monoclinic Sr2GdRuO6 in P21/c, No. 14, 99Ru Mössbauer resonance | r2SCAN meta-GGA | isomer shift against Ru metal (Ru): 0.07 mm/s
Hf2Ru3In in P4/mmm, 99Ru Mössbauer spectrum | r2SCAN meta-GGA | mean isomer shift against Ru metal: -0.32 mm/s
orthorhombic FrAgUSe3 in Cmcm, No. 63 | r2SCAN+rVV10 | nearest neighbours (Ag–Se): 2.59 Å | nearest neighbours (U–Se): 2.87 Å | nearest neighbours (Fr–Se): 3.68 Å
RbPbMn2Cl8 in P-3 | r2SCAN+U+rVV10 shifted to the HSE06 gap | refractive index at 589 nm (across c): 1.65 | refractive index at 589 nm (along c): 1.93
Y2OS2 in P21/c | r2SCAN meta-GGA | bulk over shear modulus: 2.07 | longitudinal sound speed: 5.98 km/s | transverse sound speed: 3.24 km/s | mean sound speed: 3.61 km/s | Debye temperature: 401 K | minimum lattice thermal conductivity: 0.96 W/(m K)
orthorhombic ZrCl4 in Pca21, No. 29 | r2SCAN+rVV10 | energy above hull: 0.0 meV/atom | cohesive energy: 4.41 eV/atom | density: 2.85 g/cm³ [experimental value: ZrCl4 (P2/c): cohesive energy = 4.28 eV per atom (heats of formation), density = 2.8 g/cm³ (specific gravity)]
tetragonal SrPd2F11 in I4/mcm, No. 140 | r2SCAN meta-GGA | mean Bader charge (Sr): 1.79 e | mean Bader charge (Pd): 2.03 e | mean Bader charge (F): -0.53 e
orthorhombic GdY2Pd3In3 in Amm2, No. 38 | r2SCAN meta-GGA | formation energy: -0.89 eV/atom
orthorhombic K7NbP4 in Pmn21, No. 31 | r2SCAN+rVV10 | energy above hull: 0.0 meV/atom | cohesive energy: 2.88 eV/atom | density: 2.28 g/cm³
orthorhombic BaCaGe in Pnma, No. 62 | r2SCAN meta-GGA | electron density of states mass: 0.38 m_e | effective density of conduction states at 300 K: 5.8e+18 per cm³ | distance to the next conduction band: 0.42 eV | hole mass: 0.97 m_e | hole density of states mass: 1.5 m_e | effective density of valence states at 300 K: 4.5e+19 per cm³
monoclinic Y2MnFeGe2C in Cm, No. 8 | r2SCAN meta-GGA | computed band gap: 0.00 eV
trigonal MgIn4S7 in P-3m1, No. 164 | r2SCAN+rVV10 shifted to the HSE06 gap | refractive index at long wavelengths: 2.61 | electronic permittivity: 6.84 | refractive index at 589 nm: 2.92 | birefringence at long wavelengths: 0.011 | birefringence at 589 nm: 0.180 | onset of direct absorption at 1 per μm: 2.12 eV
Ag7S2F2 in C2/m | r2SCAN meta-GGA | mean Bader basin volume (Ag): 18.3 Å³ | mean Bader basin volume (S): 18.5 Å³ | mean Bader basin volume (F): 13.5 Å³
hexagonal Y6FeAl2 in P-62m, No. 189 | r2SCAN meta-GGA | volume: 26.9 Å³/atom
triclinic Tl4ZrS4 in P-1, No. 2 | r2SCAN+rVV10 | elastic constant (C24): -1.1 GPa | elastic constant (C25): -0.1 GPa | elastic constant (C26): -6.1 GPa | elastic constant (C34): 0.9 GPa | elastic constant (C35): -4.6 GPa | elastic constant (C36): -0.8 GPa
tetragonal K2CaZr(C2O4)4·8H2O in I-4, No. 82 | r2SCAN+rVV10 | electron mass (in the ab plane): 13 m_e | electron mass (along c): 18 m_e